Computed values

DFT-HSE06 gives the Si–vacancy complex (Si_Ga–V_Ga) in gallium nitride (GaN) (charge +1, spin 3/2, about C1 symmetry, nucleus: Ga with 4 N at 1.93 to 1.94 Å, 1.93 Å from the atom with the most spin) (remark: a state with opposed spins is lower; the ground state is unsure; the isotropic part lacks core polarization) an isotropic hyperfine parameter a(⁶⁹Ga) of -35.5 MHz and a dipolar hyperfine coupling T(⁶⁹Ga) (A∥ = A_iso + 2T) of -0.40 MHz.
PBEsol on HSE06 geometries gives the Si–vacancy complex (Si_Ga–V_Ga) in IGZO (InGaZnO4) (No. 10) (Ga and Zn ordered in rows, charge -1, spin 1/2, about C1 symmetry, nucleus: Ga with 5 O at 1.85 to 2.20 Å, 1.89 Å from the atom with the most spin) (remark: this charge is never the stable one; the isotropic part lacks core polarization) an isotropic hyperfine parameter a(⁶⁹Ga) of -71.4 MHz and a dipolar hyperfine coupling T(⁶⁹Ga) (A∥ = A_iso + 2T) of -0.45 MHz.
r2SCAN on HSE06 geometries gives interstitial O next to interstitial O in beta-Ga2O3 (C2/m) (charge +1, spin 1/2, about C1 symmetry, nucleus: Ga with 6 O at 1.92 to 2.08 Å, 2.94 Å from the atom with the most spin) (remark: this charge is never the stable one; the isotropic part lacks core polarization; in a test radical the isotropic part was over 25% off the all-electron value) an isotropic hyperfine parameter a(⁶⁹Ga) of -22.8 MHz and a dipolar hyperfine coupling T(⁶⁹Ga) (A∥ = A_iso + 2T) of 0.17 MHz.
PBEsol on HSE06 geometries gives a vacancy on the Ga sublattice (V_Ga) in gallium arsenide (GaAs) (charge -2, spin 1/2, about C3v symmetry, nucleus: Ga with 4 As at 2.43 to 2.48 Å, 4.61 Å from the atom with the most spin, mean of 6 alike) (remark: sensitive to the k-mesh; rough, as it's sensitive to the k-mesh; the isotropic part lacks core polarization) an isotropic hyperfine parameter a(⁶⁹Ga) of -5.27 MHz and a dipolar hyperfine coupling T(⁶⁹Ga) (A∥ = A_iso + 2T) of -0.17 MHz.